Computed values

| Crystal | Space group | System | Functional | Remark | Result |
|---|---|---|---|---|---|
| LuAuF$_6$ | R-3, rhombohedral | - | HSE06 | - | V/N 18.8 Å³ per atom |
| CsCl-type cobalt monosilicide | - | +1% [001] uniaxial strain | HSE12s | - | V/N 10.5 Å³ per atom |
| Ge2Sn4Se5Te | P3m1 | -1% biaxial strain in the (11-20) plane | r2SCAN | without LO-TO splitting | highest Γ-point phonon frequency 181 cm^-1 |
| Zn$_2$Cd$_3$S$_3$Te$_2$ | C2, monoclinic | - | PET-OMAD-S (machine-learned potential) | - | formation enthalpy -0.55 eV per atom |